Relaxed structures from a DFT study of these cases:
- S on Si's site with added H near the interface of SiO2 on Si0.75Ge0.25(001) strained to Si
- S on Si's site near the interface of SiO2 on Si0.75Ge0.25(001) strained to Si

They can include metastable forms and reference structures, such as a clean host or a free molecule. Learned potentials proposed many of the starting structures, and made any amorphous part.

A periodic cell (Ge20H6O69SSi112), relaxed in r2SCAN:
208
Lattice="10.8886 0 0 0 10.8886 0 0.5327 0.1803 30.2467" pbc="T T T"
O 8.329 2.695 0.242
O 2.811 8.187 0.15
Si 4.403 4.109 0.637
Si 1.655 7.09 0.595
Si 3.934 9.309 0.622
Si 1.283 1.273 0.708
Si 7.451 7.368 0.748
Si 9.14 9.094 0.74
Si 7.249 1.557 0.762
Si 9.445 3.767 0.826
Si 2.811 5.405 1.845
Si 5.579 8.192 1.932
Si 2.827 0.029 1.963
Si 8.321 5.513 1.951
Si 0.089 8.188 1.963
Si 5.682 2.76 2.051
Si 8.288 10.837 2.091
Si 0.047 2.6 2.172
Si 4.214 1.39 3.321
Si 1.5 4.058 3.316
Si 4.204 6.766 3.252
Si 1.468 9.541 3.331
Si 7.005 4.142 3.387
Si 9.692 6.786 3.373
Si 6.847 9.536 3.402
Si 9.614 1.265 3.511
Si 2.865 8.159 4.643
Si 2.872 2.743 4.706
Ge 5.536 5.434 4.731
Si 8.285 8.167 4.706
Si 8.312 2.744 4.769
Ge 0.132 5.388 4.759
Ge 0.123 10.804 4.83
Ge 5.503 10.893 4.785
Ge 1.517 1.372 6.146
Si 4.194 4.066 6.139
Ge 1.528 6.821 6.114
Si 4.141 9.485 6.136
Ge 6.931 1.398 6.159
Si 9.66 4.031 6.186
Ge 6.93 6.825 6.151
Si 9.608 9.456 6.174
Si 5.542 2.738 7.532
Si 2.867 5.434 7.515
Si 8.299 5.413 7.516
Si 10.998 8.136 7.519
Si 5.514 8.178 7.533
Si 2.835 10.853 7.538
Si 8.292 10.867 7.52
Si 11.013 2.683 7.565
Si 9.635 1.308 8.925
Si 4.184 1.366 8.866
Si 1.531 4.045 8.863
Si 6.939 4.059 8.881
Si 4.162 6.815 8.921
Si 9.65 6.778 8.872
Si 1.463 9.488 8.896
Si 6.903 9.536 8.864
Ge 11.015 5.361 10.226
Si 8.262 8.156 10.179
Si 2.885 2.725 10.266
Si 8.297 2.711 10.257
Ge 5.552 5.419 10.26
Si 2.804 8.183 10.318
Ge 10.985 10.791 10.344
Ge 5.525 10.901 10.265
Si 9.632 4.052 11.635
Ge 6.976 6.791 11.637
Ge 1.536 1.356 11.673
Ge 6.892 1.415 11.696
Si 4.228 4.056 11.69
Ge 1.443 6.739 11.717
Si 9.544 9.388 11.689
Si 4.165 9.562 11.682
Si 11.014 2.719 13.001
Si 8.609 5.672 12.968
Si 5.572 8.203 12.956
Si 8.234 10.831 12.985
Si 2.929 5.435 13.067
Si 10.7 7.854 13.101
Si 2.86 10.898 13.137
Si 5.624 2.858 13.164
Si 1.353 9.383 14.22
Si 9.623 1.297 14.254
Si 1.54 4.057 14.363
Si 7.174 4.314 14.37
Si 4.28 6.902 14.375
Si 6.899 9.5 14.39
Si 4.233 1.461 14.544
S 10.173 7.378 15.404
Si 8.378 2.715 15.644
Si 10.931 10.755 15.568
Si 2.792 8.204 15.654
Ge 5.84 5.747 15.791
Ge 5.627 10.921 15.901
Si 3.046 3.02 15.952
Ge 0.335 5.318 15.987
Si 8.236 8.347 15.973
O 1.115 0.898 16.275
Si 10.053 3.565 17.035
Si 7.326 1.24 17.139
Si 4.272 4.654 17.076
Si 3.963 9.637 17.062
Si 1.91 6.646 17.174
Si 9.455 9.879 17.174
Si 0.851 1.989 17.442
O 2.339 2.649 17.447
Ge 6.917 7.172 17.54
O 8.46 0.193 17.707
O 3.156 5.712 17.68
H 3.057 10.575 17.782
O 6.806 2.08 18.434
H 9.636 3.916 18.404
O 5.055 4.051 18.367
O 1.156 7.29 18.465
O 10.034 9.066 18.486
Si 5.316 8.59 18.608
O 0.377 1.183 18.765
Si 6.349 3.466 19.123
O 7.589 4.522 19.178
O 9.623 6.487 19.176
Si 10.673 7.742 19.189
Si 8.05 6.076 19.405
O 5.928 9.884 19.437
O 4.735 7.573 19.765
Si 10.967 1.255 20.353
O 5.878 3.152 20.619
O 9.376 1.208 20.715
O 11.079 8.167 20.696
O 0.711 2.643 20.853
Si 5.661 10.444 20.941
O 4.674 0.829 21.013
O 7.8 6.372 20.995
O 0.744 10.81 21.007
O 3.289 3.016 21.232
Si 4.578 7.708 21.377
Si 4.743 2.383 21.467
O 7.073 10.925 21.531
O 1.617 5.009 21.612
Si 10.966 9.473 21.645
Si 8.622 0.29 21.832
Si 1.807 3.389 21.77
O 3.056 7.318 21.753
O 4.969 9.234 21.781
O 9.383 9.751 21.88
O 5.543 6.695 22.177
Si 7.039 6.144 22.417
Si 2.345 6.106 22.555
O 7.013 4.584 22.876
O 5.231 2.561 23.002
O 0.804 9.192 23.05
O 8.734 1.009 23.266
O 1.525 2.858 23.266
O 3.486 5.272 23.346
O 7.705 7.004 23.616
O 1.341 6.704 23.663
Si 6.225 3.533 23.84
H 1.976 3.254 24.019
Si 0.674 8.071 24.205
O 10.027 7.756 24.5
Si 8.093 1.226 24.726
O 7.218 2.588 24.694
O 5.356 4.398 24.898
Si 3.926 5.137 24.886
Si 8.587 7.238 24.952
O 7.19 10.814 25.132
O 2.758 4.208 25.533
O 1.374 8.601 25.541
O 4.032 6.59 25.571
O 9.327 1.435 25.749
O 8.717 5.826 25.751
O 7.969 8.388 25.919
O 5.447 8.835 25.939
Si 6.886 9.574 26.145
H 2.821 10.608 26.083
O 0.759 2.696 26.374
Si 4.55 7.677 26.657
Si 2.152 9.447 26.678
Si 2.033 3.576 26.834
Si 10.16 2.241 26.868
O 9.359 3.615 27.208
Si 8.966 5.193 27.223
O 3.268 8.427 27.305
O 3.108 2.627 27.572
O 6.921 10.205 27.642
O 5.274 4.167 27.651
O 1.623 4.798 27.797
O 5.412 6.847 27.761
O 1.096 9.968 27.789
O 10.175 6.037 27.926
O 5.363 1.459 27.968
O 10.356 1.2 28.102
O 7.598 5.353 28.062
Si 4.559 2.831 28.25
Si 6.017 5.453 28.332
Si 6.145 0.244 28.717
Si 0.576 5.536 28.779
Si 11.018 10.775 28.804
O 9.907 9.753 29.407
O 1.377 6.738 29.504
O 5.095 10.198 29.526
H 7.701 7.321 29.559
O 7.213 0.941 29.7
O 4.411 3.124 29.837
O 10.918 4.451 29.836
O 5.758 5.37 29.937
H 2.337 2.395 29.962
O 0.948 0.342 30.116

A periodic cell (Ge20H6O69SSi112), relaxed in r2SCAN:
208
Lattice="10.8886 0 0 0 10.8886 0 0.5327 0.1803 30.2467" pbc="T T T"
O 2.804 8.226 0.147
O 8.317 2.737 0.237
Si 4.377 4.131 0.62
Si 1.646 7.13 0.586
Si 3.93 9.345 0.62
Si 1.266 1.305 0.697
Si 7.241 1.589 0.746
Si 7.43 7.409 0.75
Si 9.129 9.125 0.735
Si 9.428 3.809 0.83
Si 2.793 5.44 1.837
Si 5.564 8.232 1.942
Si 2.816 0.072 1.955
Si 5.664 2.793 2.034
Si 8.298 5.554 1.954
Si 0.08 8.23 1.955
Si 8.277 10.877 2.082
Si 10.92 2.636 2.168
Si 4.194 1.439 3.313
Si 1.475 4.107 3.312
Si 4.181 6.805 3.252
Si 1.451 9.588 3.328
Si 6.974 4.181 3.382
Si 9.671 6.843 3.361
Si 6.832 9.589 3.4
Si 9.592 1.31 3.509
Si 2.846 8.207 4.644
Si 2.854 2.797 4.699
Ge 0.105 5.453 4.746
Ge 5.51 5.477 4.734
Si 8.274 8.226 4.704
Ge 5.484 0.06 4.778
Si 8.285 2.789 4.768
Ge 0.105 10.854 4.83
Ge 1.496 1.433 6.139
Si 4.164 4.115 6.149
Ge 1.496 6.877 6.117
Ge 6.914 6.881 6.133
Si 4.127 9.543 6.13
Ge 6.899 1.449 6.168
Si 9.628 4.106 6.166
Si 9.585 9.52 6.185
Si 5.516 2.793 7.549
Si 10.988 2.775 7.533
Si 2.825 5.484 7.519
Si 8.264 5.472 7.515
Si 5.513 8.236 7.516
Si 10.98 8.205 7.532
Si 2.822 10.918 7.528
Si 8.26 10.927 7.539
Si 4.159 1.418 8.883
Si 9.596 1.444 8.887
Si 1.494 4.094 8.887
Si 6.895 4.138 8.9
Si 9.618 6.837 8.867
Si 4.137 6.886 8.878
Si 1.447 9.58 8.894
Si 6.882 9.575 8.892
Ge 10.978 5.44 10.24
Si 8.261 8.196 10.216
Ge 10.964 0.078 10.27
Si 2.853 2.77 10.294
Si 8.25 2.796 10.283
Ge 5.463 5.478 10.259
Si 2.828 8.269 10.281
Ge 5.498 10.947 10.284
Ge 1.508 6.801 11.646
Ge 6.849 6.876 11.639
Si 9.549 9.593 11.586
Ge 1.497 1.429 11.726
Ge 6.883 1.445 11.711
Si 4.16 4.115 11.733
Si 9.657 4.087 11.679
Si 4.168 9.592 11.721
Si 10.949 8.22 12.856
Si 8.209 5.415 12.955
Si 8.165 10.835 13.028
Si 11.012 2.804 13.108
Si 2.855 5.487 13.136
Si 5.605 8.336 13.081
Si 5.527 2.825 13.158
Si 2.818 10.913 13.153
S 9.139 7.267 13.889
Si 9.599 1.307 14.242
Si 4.278 6.935 14.389
Si 1.404 9.38 14.372
Si 1.376 4.261 14.532
Si 4.121 1.498 14.57
Si 7.004 4.139 14.555
Si 7.029 9.466 14.585
Si 10.862 10.733 15.57
Si 8.397 2.607 15.764
Ge 5.796 5.773 15.844
Si 2.799 8.11 15.79
Ge 5.552 10.944 15.837
Si 2.958 3.085 15.956
Si 9.19 7.385 16.128
Ge 10.957 5.51 16.22
O 1.077 0.803 16.324
Si 7.309 1.025 17.149
Si 10.075 3.516 17.131
Si 4.276 4.606 17.125
Si 4.049 9.578 17.088
Si 9.499 9.561 17.074
Si 1.891 6.547 17.337
O 2.328 2.596 17.445
Si 0.846 1.923 17.47
Ge 7.167 7.047 17.474
O 8.304 10.63 17.512
O 3.151 5.605 17.818
H 3.172 10.399 17.974
O 5.166 3.85 18.262
O 6.938 1.874 18.51
H 9.65 3.682 18.534
Si 5.556 8.557 18.535
O 10.059 8.971 18.527
O 1.235 7.265 18.65
O 0.399 1.114 18.8
Si 6.423 3.292 19.113
O 7.645 4.363 19.224
O 9.685 6.389 19.259
Si 10.699 7.676 19.3
Si 8.103 5.925 19.438
O 6.041 9.871 19.412
O 4.967 7.497 19.666
Si 10.956 1.218 20.374
O 5.866 3.057 20.596
O 9.357 1.171 20.701
O 11.033 8.14 20.812
O 0.688 2.611 20.874
Si 5.683 10.401 20.909
O 4.654 0.754 20.987
O 7.858 6.241 21.026
O 0.722 10.788 21.066
O 3.278 2.949 21.23
Si 4.662 7.628 21.263
Si 4.73 2.306 21.455
O 1.629 4.974 21.578
O 3.124 7.227 21.572
O 7.051 10.922 21.57
O 4.996 9.158 21.696
Si 10.933 9.472 21.726
Si 1.802 3.356 21.767
Si 8.6 0.297 21.85
O 9.352 9.757 21.955
O 5.576 6.628 22.131
Si 7.055 6.063 22.424
Si 2.391 6.093 22.465
O 6.999 4.512 22.901
O 5.22 2.49 22.992
O 0.769 9.226 23.14
O 8.723 1.071 23.256
O 1.524 2.858 23.276
O 3.511 5.272 23.302
O 1.421 6.745 23.572
O 7.685 6.946 23.628
Si 6.187 3.472 23.852
H 1.952 3.292 24.022
Si 0.68 8.023 24.212
O 10.047 7.615 24.47
Si 8.098 1.228 24.73
O 7.169 2.552 24.743
O 5.302 4.339 24.895
Si 3.911 5.144 24.852
Si 8.587 7.185 24.949
O 7.238 10.786 25.119
O 2.705 4.272 25.511
O 4.061 6.596 25.533
O 1.333 8.489 25.599
O 9.338 1.451 25.742
O 8.674 5.785 25.772
O 8.011 8.371 25.905
O 5.483 8.827 25.918
H 2.76 10.55 25.998
Si 6.924 9.556 26.136
O 0.757 2.725 26.378
Si 4.577 7.674 26.628
Si 2.139 9.401 26.666
Si 2.034 3.607 26.824
Si 10.166 2.247 26.87
O 9.354 3.605 27.244
Si 8.966 5.182 27.245
O 3.3 8.427 27.285
O 3.136 2.655 27.518
O 5.32 4.167 27.647
O 6.935 10.203 27.631
O 5.439 6.845 27.732
O 1.644 4.802 27.83
O 1.12 9.954 27.8
O 10.192 6.042 27.899
O 5.365 1.462 27.961
O 10.376 1.193 28.089
O 7.625 5.364 28.122
Si 4.572 2.844 28.229
Si 6.033 5.463 28.335
Si 6.159 0.251 28.702
Si 0.583 5.562 28.778
Si 11.033 10.772 28.798
O 9.908 9.763 29.4
O 1.373 6.779 29.492
O 5.113 10.213 29.526
H 7.668 7.37 29.562
O 7.225 0.963 29.681
O 4.393 3.147 29.814
H 2.306 2.426 29.94
O 10.908 4.503 29.853
O 5.729 5.402 29.933
O 0.949 0.351 30.117

A periodic cell (Ge20H6O69SSi112, charge +2), relaxed in HSE06:
208
Lattice="10.8886 0 0 0 10.8886 0 0.5327 0.1803 30.2467" pbc="T T T"
O 2.833 8.194 0.19
O 8.335 2.717 0.284
Si 4.419 4.124 0.634
Si 1.675 7.097 0.61
Si 3.952 9.317 0.648
Si 1.295 1.27 0.716
Si 7.26 1.568 0.771
Si 7.473 7.377 0.783
Si 9.161 9.106 0.759
Si 9.456 3.781 0.855
Si 2.835 5.419 1.857
Si 2.832 0.032 1.984
Si 8.335 5.525 1.988
Si 0.108 8.199 1.976
Si 5.598 8.201 1.954
Si 5.688 2.77 2.055
Si 8.302 10.85 2.101
Si 0.066 2.604 2.183
Si 4.221 1.405 3.326
Si 1.519 4.069 3.317
Si 4.217 6.778 3.264
Si 1.48 9.547 3.35
Si 7.007 4.148 3.399
Si 9.712 6.809 3.388
Si 6.865 9.551 3.41
Si 9.624 1.278 3.518
Si 2.887 2.762 4.71
Ge 5.541 5.444 4.742
Si 2.884 8.171 4.652
Si 8.306 8.193 4.712
Si 8.322 2.756 4.773
Ge 0.155 5.404 4.758
Ge 0.13 10.818 4.838
Ge 5.516 10.911 4.785
Ge 1.525 1.395 6.144
Ge 1.551 6.831 6.124
Ge 6.947 6.842 6.14
Si 4.16 9.501 6.136
Ge 6.939 1.412 6.167
Si 4.2 4.079 6.155
Si 9.673 4.053 6.174
Si 9.614 9.483 6.191
Si 5.555 2.756 7.54
Si 2.881 5.446 7.538
Si 8.31 5.427 7.503
Si 5.543 8.195 7.523
Si 11.012 8.152 7.513
Si 2.851 10.873 7.521
Si 8.297 10.893 7.543
Si 11.02 2.718 7.555
Si 4.189 1.382 8.856
Si 9.639 1.372 8.925
Si 1.526 4.062 8.878
Si 6.962 4.082 8.881
Si 4.208 6.833 8.914
Si 9.656 6.792 8.852
Si 1.481 9.508 8.867
Si 6.914 9.542 8.878
Ge 11.005 5.404 10.235
Si 8.299 8.162 10.18
Si 2.891 2.738 10.255
Si 8.293 2.757 10.293
Ge 5.585 5.424 10.277
Si 2.844 8.211 10.269
Ge 11.011 10.846 10.286
Ge 5.524 10.913 10.255
Si 9.56 9.475 11.625
Ge 1.538 1.367 11.659
Ge 6.881 1.423 11.692
Si 4.225 4.065 11.678
Si 9.687 4.074 11.693
Ge 1.514 6.76 11.663
Ge 6.973 6.866 11.672
Si 4.157 9.574 11.667
Si 11.035 2.7 13.026
Si 8.292 5.414 13.049
Si 10.965 8.148 12.958
Si 5.532 8.234 12.977
Si 8.219 10.834 12.971
Si 2.934 5.432 13.056
Si 2.856 10.905 13.118
Si 5.538 2.793 13.151
Si 9.603 1.288 14.235
Si 1.573 4.031 14.346
Si 1.417 9.438 14.348
Si 4.273 6.882 14.368
Si 6.866 9.528 14.376
Si 6.97 4.147 14.531
S 9.632 6.826 14.466
Si 4.181 1.417 14.558
Si 10.899 10.786 15.586
Si 8.361 2.633 15.68
Si 2.84 8.178 15.695
Ge 0.287 5.334 15.834
Si 8.221 8.253 15.814
Ge 5.769 5.759 15.855
Ge 5.587 10.908 15.898
Si 3.018 2.974 15.954
O 1.053 0.936 16.296
Si 10.021 3.618 16.976
Si 7.292 1.155 17.148
Si 4.207 4.6 17.086
Si 1.848 6.644 17.136
Si 3.978 9.62 17.105
Si 9.46 9.767 17.095
O 2.301 2.652 17.445
Si 0.8 2.034 17.462
Ge 6.957 7.153 17.527
O 3.002 5.6 17.614
O 8.351 10.869 17.598
H 3.039 10.548 17.789
O 5.028 3.981 18.334
H 9.599 4.06 18.31
O 6.812 2.025 18.427
O 1.095 7.232 18.428
O 9.989 8.941 18.386
Si 5.357 8.591 18.639
O 11.147 1.258 18.759
Si 6.318 3.407 19.12
O 7.546 4.478 19.144
O 9.603 6.419 19.196
Si 10.633 7.681 19.193
Si 8.035 6.008 19.431
O 5.936 9.891 19.449
O 4.8 7.538 19.757
Si 10.915 1.282 20.371
O 5.837 3.11 20.602
O 9.334 1.23 20.746
O 11.05 8.182 20.654
O 0.691 2.65 20.86
O 0.704 10.813 20.944
O 4.644 0.806 21.013
O 7.775 6.311 20.996
Si 5.645 10.437 20.966
O 3.261 2.994 21.242
Si 4.589 7.678 21.378
Si 4.708 2.357 21.482
O 1.601 4.999 21.634
Si 10.941 9.486 21.618
O 7.049 10.921 21.554
O 3.065 7.272 21.697
Si 1.787 3.382 21.795
O 4.948 9.211 21.762
O 9.36 9.752 21.841
Si 8.597 0.288 21.861
O 5.557 6.694 22.191
Si 7.038 6.113 22.447
Si 2.342 6.104 22.559
O 6.983 4.556 22.885
O 5.217 2.534 23
O 0.79 9.21 23.008
O 8.73 0.976 23.298
O 1.502 2.837 23.278
O 3.476 5.281 23.358
O 1.349 6.749 23.64
O 7.735 6.968 23.619
Si 6.199 3.505 23.854
H 1.918 3.238 24.047
Si 0.674 8.108 24.187
O 10.031 7.787 24.486
O 7.2 2.567 24.693
Si 8.088 1.217 24.756
O 5.321 4.361 24.902
Si 3.909 5.131 24.899
Si 8.609 7.242 24.959
O 7.189 10.811 25.167
O 2.728 4.222 25.542
O 1.379 8.663 25.504
O 4.049 6.58 25.577
O 9.32 1.456 25.766
O 8.767 5.843 25.766
O 7.967 8.385 25.913
O 5.449 8.828 25.963
H 2.841 10.636 26.113
Si 6.886 9.566 26.168
O 0.761 2.697 26.401
Si 4.544 7.671 26.667
Si 2.155 9.467 26.673
Si 10.159 2.25 26.887
Si 2.032 3.581 26.853
O 9.368 3.628 27.232
Si 8.985 5.207 27.24
O 3.251 8.42 27.289
O 3.127 2.646 27.578
O 5.309 4.163 27.669
O 6.918 10.196 27.666
O 1.624 4.79 27.83
O 5.393 6.843 27.78
O 1.092 9.97 27.788
O 5.367 1.461 28.003
O 10.187 6.042 27.962
O 10.351 1.2 28.113
O 7.61 5.39 28.059
Si 4.573 2.841 28.261
Si 6.03 5.462 28.337
Si 6.158 0.249 28.737
Si 0.589 5.542 28.806
Si 11.026 10.78 28.805
O 9.927 9.758 29.434
O 1.4 6.736 29.533
H 7.727 7.311 29.599
O 5.12 10.214 29.572
O 7.228 0.95 29.718
O 4.411 3.148 29.847
O 10.933 4.479 29.886
O 5.783 5.377 29.947
H 2.383 2.396 29.996
O 0.963 0.353 30.114

A periodic cell (Ge20H6O69SSi112, charge +1, net moment 1 μB), relaxed in HSE06:
208
Lattice="10.8886 0 0 0 10.8886 0 0.5327 0.1803 30.2467" pbc="T T T"
O 2.812 8.203 0.179
O 8.316 2.725 0.273
Si 4.398 4.129 0.633
Si 1.655 7.106 0.603
Si 3.934 9.325 0.64
Si 1.278 1.282 0.711
Si 7.242 1.575 0.766
Si 9.435 3.791 0.848
Si 7.451 7.391 0.777
Si 9.144 9.117 0.753
Si 2.813 5.428 1.853
Si 2.815 0.043 1.976
Si 8.312 5.537 1.979
Si 0.088 8.209 1.97
Si 5.576 8.212 1.952
Si 5.67 2.778 2.051
Si 8.284 10.861 2.097
Si 0.043 2.614 2.177
Si 4.199 1.418 3.323
Si 1.494 4.082 3.314
Si 4.194 6.789 3.262
Si 1.459 9.56 3.343
Si 6.985 4.162 3.395
Si 9.685 6.825 3.381
Si 6.842 9.566 3.407
Si 9.602 1.292 3.517
Si 2.858 8.184 4.65
Si 2.864 2.775 4.709
Ge 5.519 5.457 4.74
Si 8.281 8.208 4.711
Ge 5.493 0.037 4.783
Si 8.299 2.772 4.772
Ge 0.127 5.422 4.75
Ge 0.11 10.832 4.835
Ge 1.503 1.409 6.144
Ge 1.518 6.847 6.121
Ge 6.92 6.859 6.141
Si 4.134 9.517 6.132
Ge 6.913 1.43 6.166
Si 4.176 4.094 6.155
Si 9.647 4.077 6.17
Si 9.589 9.502 6.19
Si 10.997 2.744 7.546
Si 5.531 2.772 7.544
Si 8.283 5.446 7.506
Si 2.848 5.461 7.531
Si 5.511 8.212 7.523
Si 10.984 8.172 7.515
Si 2.829 10.888 7.525
Si 8.273 10.916 7.543
Si 4.167 1.397 8.863
Si 9.612 1.413 8.914
Si 1.506 4.073 8.883
Si 6.929 4.107 8.887
Si 9.631 6.809 8.858
Si 4.159 6.854 8.906
Si 1.451 9.531 8.872
Si 6.887 9.56 8.873
Ge 10.986 5.417 10.236
Si 8.267 8.183 10.179
Si 2.87 2.748 10.269
Si 8.275 2.792 10.3
Ge 5.528 5.447 10.263
Si 2.8 8.224 10.281
Ge 5.504 10.928 10.263
Ge 10.981 10.895 10.269
Ge 6.912 6.879 11.642
Si 9.538 9.527 11.591
Ge 1.51 1.386 11.677
Ge 6.866 1.449 11.692
Si 4.197 4.085 11.694
Si 9.666 4.108 11.71
Ge 1.471 6.774 11.684
Si 4.124 9.591 11.668
Si 10.885 8.177 12.93
Si 8.258 5.482 13.024
Si 5.499 8.251 12.976
Si 8.206 10.864 12.971
Si 11.03 2.739 13.052
Si 2.892 5.434 13.084
Si 2.829 10.908 13.135
Si 5.534 2.815 13.161
Si 9.611 1.298 14.244
S 9.48 6.967 14.316
Si 1.402 9.392 14.335
Si 1.563 4.036 14.421
Si 4.258 6.882 14.371
Si 6.819 9.573 14.366
Si 7.008 4.154 14.525
Si 4.175 1.433 14.567
Si 10.909 10.758 15.565
Si 8.399 2.641 15.715
Si 2.793 8.114 15.721
Si 8.187 8.283 15.726
Ge 5.777 5.744 15.834
Ge 5.561 10.922 15.907
Si 3.028 2.972 15.966
Ge 0.322 5.261 15.98
O 1.109 0.844 16.296
Si 9.459 9.729 17.047
Si 7.313 1.131 17.143
Si 10.094 3.513 17.066
Si 4.249 4.583 17.1
Si 3.959 9.586 17.086
Si 1.889 6.526 17.206
Si 0.852 1.927 17.477
O 2.344 2.576 17.452
Ge 6.979 7.152 17.484
O 8.364 10.832 17.584
O 3.152 5.631 17.736
H 3.04 10.493 17.822
O 5.094 3.903 18.3
O 10.012 8.885 18.325
H 9.659 3.866 18.426
O 6.883 1.973 18.466
O 1.16 7.199 18.488
Si 5.365 8.563 18.602
O 0.389 1.119 18.793
Si 6.377 3.37 19.11
O 7.584 4.461 19.13
O 9.634 6.39 19.193
Si 10.663 7.654 19.171
Si 8.059 5.999 19.393
O 5.938 9.87 19.42
O 4.815 7.526 19.747
Si 10.971 1.23 20.379
O 5.88 3.106 20.601
O 11.032 8.179 20.643
O 9.379 1.187 20.723
O 0.718 2.62 20.855
Si 5.662 10.422 20.93
O 4.672 0.801 20.998
O 7.778 6.304 20.966
O 0.74 10.789 21.032
O 3.294 2.99 21.223
Si 4.601 7.674 21.357
Si 4.742 2.351 21.461
O 7.071 10.902 21.517
O 1.625 4.98 21.622
Si 10.946 9.452 21.639
O 3.079 7.266 21.701
O 4.961 9.208 21.746
Si 8.614 0.272 21.838
Si 1.816 3.362 21.774
O 9.369 9.733 21.877
O 5.567 6.694 22.184
Si 7.05 6.112 22.414
Si 2.364 6.084 22.546
O 6.996 4.56 22.877
O 5.234 2.531 22.989
O 0.79 9.149 23.028
O 8.722 0.987 23.267
O 1.543 2.821 23.264
O 3.502 5.264 23.345
O 1.372 6.699 23.649
O 7.749 6.967 23.593
Si 6.212 3.506 23.84
H 1.96 3.235 24.024
Si 0.684 8.049 24.202
O 10.048 7.717 24.516
Si 8.095 1.22 24.73
O 7.211 2.571 24.687
O 5.335 4.353 24.9
Si 3.926 5.128 24.889
Si 8.597 7.222 24.949
O 7.198 10.814 25.153
O 2.738 4.231 25.541
O 1.382 8.609 25.523
O 4.063 6.579 25.565
O 9.334 1.451 25.736
O 8.709 5.823 25.767
O 7.97 8.387 25.891
O 5.454 8.831 25.951
H 2.822 10.61 26.092
Si 6.891 9.569 26.152
O 0.761 2.707 26.387
Si 4.556 7.669 26.656
Si 2.153 9.441 26.672
Si 2.033 3.587 26.844
Si 10.162 2.245 26.865
O 9.36 3.615 27.218
Si 8.969 5.192 27.234
O 3.266 8.414 27.29
O 3.12 2.646 27.57
O 5.303 4.162 27.665
O 6.915 10.201 27.652
O 1.621 4.791 27.828
O 5.412 6.842 27.764
O 1.094 9.953 27.788
O 10.182 6.034 27.93
O 5.358 1.461 27.995
O 10.356 1.19 28.086
O 7.611 5.366 28.084
Si 4.565 2.841 28.257
Si 6.027 5.457 28.339
Si 6.15 0.248 28.728
Si 0.576 5.544 28.794
Si 11.025 10.776 28.795
O 9.918 9.765 29.425
O 1.38 6.743 29.522
H 7.7 7.331 29.592
O 5.112 10.211 29.559
O 7.217 0.953 29.709
O 4.398 3.15 29.841
O 10.907 4.487 29.871
O 5.759 5.384 29.944
H 2.36 2.412 29.992
O 0.959 0.362 30.098
